α-cristobalite SiO2(101) with 4.9 single silanols per nm², reaction O-H* + Ru(EtCp)2 → O-Ru(EtCp)* + EtCpH (Ru(EtCp)2 = bis(ethylcyclopentadienyl)ruthenium) at a full inhibitor layer of (dimethylamino)trimethylsilane (bound by SiMe3(NMe2) + H* → SiC3H9* + C2H7N; 2.5 per nm²), less one molecule per cell,, 1.63 nm² cell, gas at 10 Pa / transition-state theory on HSE06-D3(BJ)//r2SCAN+rVV10 (remark: not checked against measurements; from a constrained structure, not a true saddle; the separated products may be too high; with estimated vibrations) / log10(r_net / s⁻¹) per site at 150 °C, competing reactions neglected: -25.8 / log10(r_net / s⁻¹) per site at 250 °C, competing reactions neglected: -21.5 / log10(r_net / s⁻¹) per site at 350 °C, competing reactions neglected: -18.5
clean (110) facet of W, reaction [C5H7O2]* + Ru(EtCp)2 → EtCp* + [C5H7O2]Ru(EtCp)* (Ru(EtCp)2 = bis(ethylcyclopentadienyl)ruthenium) at a full inhibitor layer of acetylacetone (enol) (bound by Hacac → C5H7O2* + ½ H2; 2.7 per nm²), 1.48 nm² slab cell, gas phase at 10 Pa / transition-state theory on optB88-vdW//r2SCAN+rVV10 (remark: not checked against measurements; from a constrained structure, not a true saddle; the final products' energy is unknown; with estimated vibrations) / log10(r_net / s⁻¹) per site at 150 °C, competing reactions neglected: -51.9 / log10(r_net / s⁻¹) per site at 250 °C, competing reactions neglected: -42.3 / log10(r_net / s⁻¹) per site at 350 °C, competing reactions neglected: -35.8
bare Co(0001), reaction [C5H7O2]* + MoCl5 → Cl* + [C5H7O2]MoCl4* at a full inhibitor layer of acetylacetone (enol) (bound by Hacac → C5H7O2* + ½ H2; 2.7 per nm²), 1.47 nm² cell, gas at 10 Pa / transition-state theory on optB88-vdW//r2SCAN+rVV10 (remark: not checked against measurements; each molecule is taken to wait as the bound ion; from a constrained structure, not a true saddle; the adsorbed precursor is ionized, so this holds only at about one per cell; the product can fall back, so it assumes a further step that takes 1 s; the rate leaves out the wait in a deeper state, so may be far too fast; the top may be a constrained point on the way into the layer; with estimated vibrations) / log10(r_net / s⁻¹) per site at 250 °C, competing reactions neglected: -8.0 / log10(r_net / s⁻¹) per site at 400 °C, competing reactions neglected: -4.6 / log10(r_net / s⁻¹) per site at 550 °C, competing reactions neglected: -5.6
amorphous Si3N4 surface with 4.3 NH2 nm⁻² and 4.3 NH nm⁻², reaction N-H* + WCl5 → N-WCl4* + HCl at a full inhibitor layer of acetylacetone (enol) (bound by Hacac + NH2* → C5H7O2* + NH3; 3.4 per nm²), 1.16 nm² slab cell, gas phase at 10 Pa / transition-state theory on HSE06-D3(BJ)//r2SCAN+rVV10 (remark: not checked against measurements; a structure isn't fully relaxed; from a constrained structure, not a true saddle; its edge-sharing tetrahedra may be unusually reactive; one patch of a glass that a learned potential made; other bonds change too; the final products' energy is unknown; the slab has a lower form; with estimated vibrations) / log10(r_net / s⁻¹) per site at 250 °C, competing reactions neglected: -30.4 / log10(r_net / s⁻¹) per site at 400 °C, competing reactions neglected: -23.2 / log10(r_net / s⁻¹) per site at 550 °C, competing reactions neglected: -19.3
bare Mo(110), reaction TaCl5 → TaCl4* + Cl* at a full inhibitor layer of aniline (bound by aniline → C6H6N* + ½ H2; 2.6 per nm²), 1.54 nm² cell, gas at 10 Pa / transition-state theory on optB88-vdW//r2SCAN+rVV10 (remark: not checked against measurements; an unconfirmed saddle; the inhibitors move aside, over an unknown barrier; the product can fall back, so it assumes a further step that takes 1 s; with estimated vibrations) / log10(r_net / s⁻¹) per site at 250 °C, competing reactions neglected: -10.1 / log10(r_net / s⁻¹) per site at 400 °C, competing reactions neglected: -10.9 / log10(r_net / s⁻¹) per site at 550 °C, competing reactions neglected: -11.4
bare TiN(100), reaction RuO4 → RuO3* + O* at a full inhibitor layer of ethanethiol (bound by EtSH → C2H5S* + ½ H2; 5.0 per nm²), less one molecule per cell,, 1.78 nm² cell, gas at 10 Pa / transition-state theory on optB88-vdW//r2SCAN+rVV10 (remark: not checked against measurements; its electronic state is in doubt; other bonds change too; the inhibitors move aside, over an unknown barrier; the product can fall back, so it assumes a further step that takes 1 s; with estimated vibrations) / log10(r_net / s⁻¹) per site at 150 °C, competing reactions neglected: -10.1 / log10(r_net / s⁻¹) per site at 250 °C, competing reactions neglected: -8.0 / log10(r_net / s⁻¹) per site at 350 °C, competing reactions neglected: -6.6
bare Cu(111), reaction Hf(OtBu)4 → C16H35HfO4* + H* (by C-H scission; Hf(OtBu)4 = tetrakis(tert-butoxo)hafnium) at a full inhibitor layer of ethanol (bound by EtOH → C2H5O* + ½ H2; 4.7 per nm²), less one molecule per cell,, 1.48 nm² cell, gas at 10 Pa / transition-state theory on r2SCAN+rVV10 (remark: not checked against measurements; assumes that the H is carried off; the inhibitors move aside, over an unknown barrier; with estimated vibrations) / log10(r_net / s⁻¹) per site at 150 °C, competing reactions neglected: -11.4 / log10(r_net / s⁻¹) per site at 250 °C, competing reactions neglected: -10.3 / log10(r_net / s⁻¹) per site at 350 °C, competing reactions neglected: -9.5
amorphous Al2O3 surface with an OH density of 7.2 nm⁻², reaction Mo(CO)6 → Mo(CO)5* + CO at a full inhibitor layer of 2,2,6,6-tetramethyl-3,5-heptanedione (enol) (bound by Hthd + OH* → C11H19O2* + H2O; 1.8 per nm²), 1.11 nm² slab cell, gas phase at 10 Pa / transition-state theory on r2SCAN+rVV10 (remark: not checked against measurements; a structure isn't fully relaxed; from a constrained structure, not a true saddle; one patch of a glass that a learned potential made; the final products' energy is unknown; the slab has a lower form; with estimated vibrations) / log10(r_net / s⁻¹) per site at 150 °C, competing reactions neglected: -52.7 / log10(r_net / s⁻¹) per site at 250 °C, competing reactions neglected: -42.7 / log10(r_net / s⁻¹) per site at 350 °C, competing reactions neglected: -35.9